Calculated properties

Task: estimate the r²SCAN+rVV10 with HSE06 band edges result for a tungsten interstitial in 3R-tungsten(IV) selenide (in the growth that favours it most) (remark: further charges may be stable).
Answer: defect formation energy ΔH_D,q (q = +4, E_F = E_V) 5.22 eV, defect formation energy ΔH_D,q (q = +3, E_F = E_V) 4.35 eV, defect formation energy ΔH_D,q (q = +2, E_F = E_V) 4.28 eV, defect formation energy ΔH_D,q (q = +1, E_F = E_V) 4.67 eV and defect formation energy ΔH_D,q (q = 0, E_F = E_V) 5.55 eV

Task: estimate the r²SCAN result for the (110) surface of Co2MnGe (Fm-3m) (ending in Co2MnGe over Co2MnGe).
Answer: specific surface energy 2.06 J/m^2

Task: estimate the r²SCAN result for TiRhIrZn(100) surface (F4̄3m) (outermost layer TiZn, subsurface RhIr).
Answer: workfunction 3.76 eV

Q: What does r²SCAN+rVV10 give for the (110) surface of Ba8PdO2 (C2/m) (ending in Ba over Ba and O)?
A: The specific surface energy is 0.32 J/m^2.

Q: What does r²SCAN give for a neutral copper vacancy in CaCuF₄ (I4/mcm) (Cu-rich)?
A: The unrelaxed E_form is 7.09 eV.

Q: What does HSE06 give for hexagonal KSF(101̄0) surface (outermost layer half a layer of K, subsurface F, from the bulk band edges)?
A: The ionization energy is 8.84 eV.

Task: estimate the r²SCAN result for MgGe(PO₄)₂(112̄) surface (C2/m) (outermost layer 2 O, subsurface PO₂, from the bulk band edges).
Answer: ionization energy 8.24 eV

Task: estimate the r²SCAN result for the (01-12) surface of alpha-Ga2O3 (R-3c) (ending in O over Ga).
Answer: energy of filled surface states above the top of the valence band 0.31 eV, E_CBM − E_SS (lowest unoccupied surface state) 0.19 eV and isotropic part of the surface stress tensor (positive for tension) 0.8 N/m

Q: What does r²SCAN+rVV10 give for La₅Al₄Br₄(001) surface (I4/mcm) (outermost layer half a layer of Br, subsurface Br)?
A: The workfunction is 3.46 eV.

Task: estimate the r²SCAN result for the (110) surface of AgZn2AlSe4 (I-42m) (ending in AgAlSe2 over Se, from the bulk band edges).
Answer: electron affinity (EA) 4.16 eV

Q: What does r²SCAN+rVV10 with HSE06 band edges give for N on Se's site in BaGa2Se4 (Cccm) (site 8l at 0.24 0.91 0)?
A: The PL band width W(300 K) for electron capture by the 0 state is 0.51 eV.

Task: estimate the r²SCAN result for the (001) surface of TaAs (I41md) (ending in As over Ta and, on the other side, ending in Ta over As).
Answer: average surface energy 2.32 J/m^2 and average isotropic surface stress (positive = tensile) 1.5 N/m